crystal	case	method	remark	result
bare TiN(100) slab	reaction Ru(tmm)(CO)3 → Ru(tmm)(CO)2* + CO* (Ru(tmm)(CO)3 = tricarbonyl(trimethylenemethane)ruthenium) at a full inhibitor layer of 1-octanethiol (bound by OctSH → C8H17S* + ½ H2; 5.6 per nm²), less one molecule per cell,, 1.78 nm² of surface per supercell	rev-vdW-DF2//r2SCAN+rVV10	not checked against measurements; the reference layer relaxed to a lower form	ΔE$_{rxn}$ (separated reactants → adsorbed products) 1.79 eV
OH-covered m-HfO$_2$(-111) (terminal hydroxyls: 2.3 nm⁻², bridging hydroxyls: 2.3 nm⁻²)	reaction [C6H6N]* + HfCl4 → Cl* + [C6H6N]HfCl3 at a full inhibitor layer of aniline (bound by aniline + OH* → C6H6N* + H2O; 4.6 per nm²), less one molecule per cell,, 1.31 nm² of surface per supercell	r2SCAN+rVV10	not checked against measurements	ΔE$_{rxn}$ (separated reactants → adsorbed products) -0.75 eV; reaction energy from the separated reactants to the separated products 0.42 eV
Mo native oxide, modeled as a-MoO$_3$ with 4.1 OH/nm²	reaction [C4H9O3P]H* + Ru(EtCp)2 → [C4H9O3P]Ru(EtCp)* + EtCpH (Ru(EtCp)2 = bis(ethylcyclopentadienyl)ruthenium) at a full inhibitor layer of butylphosphonic acid (bound by BuPO3H2 + OH* → PC4H10O3* + H2O; 3.4 per nm²), 1.46 nm² of surface per supercell	HSE06-D3(BJ)//r2SCAN+rVV10	not checked against measurements; a structure isn't fully relaxed; its electronic state is in doubt; may be too low, as electrons probably enter the slab's coarsely sampled conduction band; one patch of a glass that a learned potential made	ΔE$_{rxn}$ (separated reactants → adsorbed products) 0.77 eV
a-Si$_3$N$_4$ slab terminated by NH$_2$ (4.3 nm⁻²) and NH (4.3 nm⁻²)	reaction N-H* + MoCp2H2 → N-MoH(C5H5)2* + H2 (MoCp2H2 = bis(cyclopentadienyl)dihydridomolybdenum) at a full inhibitor layer of acetic acid (bound by AcOH + NH2* → C2H3O2* + NH3; 4.3 per nm²), less one molecule per cell,, 1.16 nm² of surface per supercell	HSE06-D3(BJ)//r2SCAN+rVV10	not checked against measurements; its edge-sharing tetrahedra may be unusually reactive; one patch of a glass that a learned potential made; the slab has a lower form	ΔE$_{rxn}$ (separated reactants → adsorbed products) 0.89 eV; reaction energy from the separated reactants to the separated products 0.99 eV
clean W(110)	reaction [C4H9S]* + HfCl4 → Cl* + [C4H9S]HfCl3* at a full inhibitor layer of butanethiol (bound by BuSH → C4H9S* + ½ H2; 6.1 per nm²), less one molecule per cell,, 1.48 nm² of surface per supercell	r2SCAN+rVV10	not checked against measurements; the reference layer relaxed to a lower form	ΔE$_{rxn}$ (separated reactants → adsorbed products) -1.25 eV; reaction energy from the separated reactants to the separated products 1.69 eV
amorphous SiO$_2$ with 4.1 OH/nm²	reaction [C2H3O2]* + RuCpEt(CO)2 → [C2H3O2]Ru(C5H5)Et(CO)* + CO (RuCpEt(CO)2 = dicarbonyl(cyclopentadienyl)(ethyl)ruthenium) at a full inhibitor layer of acetic acid (bound by AcOH + OH* → C2H3O2* + H2O; 3.4 per nm²), less one molecule per cell,, 1.45 nm² of surface per supercell	rev-vdW-DF2//r2SCAN+rVV10	not checked against measurements; one patch of a glass that a learned potential made; the slab has a lower form	ΔE$_{rxn}$ (separated reactants → adsorbed products) 1.18 eV; reaction energy from the separated reactants to the separated products 1.37 eV
clean Cu(100)	reaction [C4H9S]* + MoCl5 → Cl* + [C4H9S]MoCl4 at a full inhibitor layer of butanethiol (bound by BuSH → C4H9S* + ½ H2; 5.9 per nm²), 1.01 nm² of surface per supercell	r2SCAN+rVV10	not checked against measurements; includes a rearrangement of the surface; other bonds change too	ΔE$_{rxn}$ (separated reactants → adsorbed products) -0.94 eV
bare Co(0001)	reaction [C5H14NSi]* + CoCp(CO)2 → C5H5* + [C5H14NSi]Co(CO)2* (CoCp(CO)2 = dicarbonyl(cyclopentadienyl)cobalt) at a full inhibitor layer of (dimethylamino)trimethylsilane (bound by SiMe3(NMe2) → SiC5H14N* + ½ H2; 2.0 per nm²), 1.47 nm² cell	optB88-vdW//r2SCAN+rVV10	not checked against measurements	ΔE$_{rxn}$ (separated reactants → adsorbed products) -1.21 eV
bare Ru(0001)	reaction [C12H28NSi]* + HfCl4 → Cl* + [C12H28NSi]HfCl3* at a full inhibitor layer of (dimethylamino)dimethyl(octyl)silane (bound by SiMe2(nOct)(NMe2) → SiC12H28N* + ½ H2; 1.9 per nm²), 1.57 nm² cell	r2SCAN+rVV10	not checked against measurements	ΔE$_{rxn}$ (separated reactants → adsorbed products) 0.15 eV